Computed values

[r2SCAN meta-GGA] AlO4P (space group I4_1/amd, No. 141): formation energy = -2.6 eV/atom [experimental value: AlO4P (phase not stated): formation enthalpy -1733.8 kJ/mol (single crystal, 298 K)]
[r2SCAN meta-GGA] AlGa2Ho4Si2 (space group Cmcm, No. 63): formation energy = -0.8 eV/atom
[HSE06+D3] Sb2Se5Si (space group P-1, No. 2): formation energy = -0.4 eV/atom
[r2SCAN meta-GGA] In2O3W (space group P-1, No. 2): formation energy = -1.5 eV/atom
[r2SCAN meta-GGA] Cd3NiCr8S16 (space group Cmc21): formation energy = -1.0 eV/atom
[r2SCAN meta-GGA] CoInZn2 (space group P2_1, No. 4): formation energy = 0.0 eV/atom
[r2SCAN-L] GeHf3Pd4 (space group Im-3m, No. 229): formation energy = -0.4 eV/atom
[r2SCAN meta-GGA] GaHfN2 (space group Cm, No. 8): formation energy = -1.3 eV/atom
[r2SCAN meta-GGA] HfIn2O5 (space group P2_1/c, No. 14): formation energy = -2.5 eV/atom
[r2SCAN+U] FeLi3O4 (space group Pmn2_1, No. 31): formation energy = -1.7 eV/atom
[r2SCAN+rVV10] TaCo2As3 (space group P-6): formation energy = -0.2 eV/atom
[r2SCAN+U] Cu2Ni3O5 (space group C2/m, No. 12): formation energy = -1.0 eV/atom
[r2SCAN+rVV10] As2SnV (space group P2_1, No. 4): formation energy = -0.3 eV/atom
[r2SCAN+rVV10] ClRhSe3Si (space group R-3, No. 148): formation energy = -0.7 eV/atom
[r2SCAN meta-GGA] Sr4ScHO5 (space group R-3m): formation energy = -2.8 eV/atom
[r2SCAN meta-GGA] COsTa2 (space group P6_3/mmc, No. 194): formation energy = -0.4 eV/atom
[r2SCAN meta-GGA] Ba2La2NiAs4 (space group Pm): formation energy = -1.3 eV/atom
[r2SCAN+rVV10] Ag3Sb3Sc2 (space group Imm2, No. 44): formation energy = -0.5 eV/atom
[r2SCAN+U] Cu3O4 (space group P2_1, No. 4): formation energy = -0.6 eV/atom
[r2SCAN meta-GGA] Fe3Mo2Si (space group P6_3/mmc, No. 194): formation energy = -0.2 eV/atom
[r2SCAN+rVV10] BiSb2Se5 (space group C2/m, No. 12): formation energy = -0.3 eV/atom
[r2SCAN+U] Ac4Mn3NiO12 (space group I4_1/a, No. 88): formation energy = -2.9 eV/atom
[r2SCAN meta-GGA] Y5N4 (space group P-1): formation energy = -1.7 eV/atom
[HSE06 hybrid DFT] Ag3O8W2 (space group C2/m, No. 12): formation energy = -1.3 eV/atom